{"formula": "platinum dialuminide", "sg": "Fm-3m, No. 225", "case": "0.2 at.% excess Al", "xc": "r²SCAN + dilute-defect thermodynamics", "remark": "this method missed its lab check on diffusion in compounds", "effective activation energy for Al vacancy-mediated diffusion at 300 °C (formation + migration) [eV]": 3.60, "effective E_a of diffusion by the divacancy mechanism at 300 °C, sum of formation and migration energies [eV]": 4.21, "total effective activation energy Q for diffusion by Al_i at 300 °C, sum of interstitial formation and migration terms [eV]": 1.42, "total effective activation energy Q for diffusion by Pt_i at 300 °C, sum of interstitial formation and migration terms [eV]": 4.07}
{"formula": "Ru adatom on Au(2 ML)/Ru(0001), pseudomorphic", "xc": "r²SCAN+rVV10", "remark": "not checked against measurements; the adatom is metastable, as it's lower once it enters or rearranges the surface; the added element's arrangement is assumed", "hopping diffusion barrier E_hop along the lowest-barrier direction [eV]": 0.297}
{"formula": "LaRu4B4", "sg": "P42/n", "case": "r2SCAN structure", "xc": "PBEsol + Boltzmann transport with a constant mean free path", "remark": "the same calculation in r2SCAN missed its lab check", "weak-field ordinary Hall coefficient at 295 K with the magnetic field along the a axis [×10⁻¹⁰ m³/C]": 6.03, "295 K low-field ordinary Hall coefficient (B along c, electrons negative, holes positive) [×10⁻¹⁰ m³/C]": 1.76, "ordinary R_H at 295 K (low-field limit, directional average, negative if electron-like) [×10⁻¹⁰ m³/C]": 4.61}
{"formula": "3C-silicon carbide", "sg": "F-43m, No. 216", "case": "substitutional iron impurity at the silicon site (Fe_Si), neutral, 1e20 defects/cm³", "xc": "HSE06 (partly with r²SCAN force constants) + T-matrix and Boltzmann transport", "remark": "the same calculation in r2SCAN missed its lab check; may not be converged in the phonon mesh; from a small supercell, whose images affect the defect strongly", "κ_lat at 300 K with the defects modeled as pure mass disorder [W m⁻¹ K⁻¹]": 337, "lattice thermal conductivity κ_L at 300 K including only the force-constant perturbation of the defect [W m⁻¹ K⁻¹]": 448}
{"formula": "reaction [Au(H2O)4]³⁺ + C3H2O4²⁻ ⇌ [Au(C3H3O4)(OH)(H2O)2]⁺ + H2O in aqueous solution", "case": "ligand, in any protonation state: malonate", "xc": "ωB97M-V/C-PCM//B3LYP-D4 with no outer waters", "remark": "the same calculation in ωB97M-V/SMD missed its lab check", "base-10 logarithm of the binding constant K at 25 °C": 68.8}
{"formula": "β-Si3N4(0001), surface coverage 6.0 NH2 nm⁻² and 6.0 NH nm⁻²", "case": "reaction N-H* + N-Si(SiCl3)Cl2* → (N)2Si(SiCl3)Cl* + HCl (later ligand exchange; following N-H* + Si2Cl6 → N-Si(SiCl3)Cl2* + HCl; the grafted Si is bonded to one NH of the surface; SiCl3 = trichlorosilyl), 1.50 nm² cell", "xc": "transition-state theory on HSE06-D3(BJ)//r²SCAN+rVV10", "remark": "r2SCAN+rVV10 missed its lab check on barriers; may be largely strain; the products lie above the transition state; the saddle may be that of another motion", "log10[k(100 °C)/s⁻¹]": -6.4, "log10[k(200 °C)/s⁻¹]": -2.1, "log10[k(300 °C)/s⁻¹]": 0.8, "log10[k(400 °C)/s⁻¹]": 2.8}
{"formula": "rock salt Al0.67Sc0.33N with Si on 6.25% of the cation sites and compensating vacancies on 2.08% of the cation sites", "case": "stress-free, one quasi-random Al28Sc16Si3N48 cell", "xc": "r²SCAN", "remark": "not checked against measurements", "lattice parameter a [Å]": 4.211}
{"formula": "amorphous HfO2 with 6.7 OH per nm²", "case": "surface O atom (bonded to 2 H and Hf; donating an H bond to Cl, donating an H bond to O; 1.1 Å below the adsorbate-free surface's top heavy atom) beside intact adsorbed MoOCl4, coverage 0.84 per nm²", "xc": "r²SCAN+rVV10", "remark": "one small patch, and a learned potential made the glass; at best metastable, as a reacted form is lower; a bond of the surface opens", "smallest bonded O–H distance [Å]": 0.99, "longest O–H bond length [Å]": 1.01, "oxygen–hafnium bond length [Å]": 2.13, "r(H···O) as hydrogen-bond donor [Å]": 1.61, "r(H···Cl) as hydrogen-bond donor [Å]": 1.96}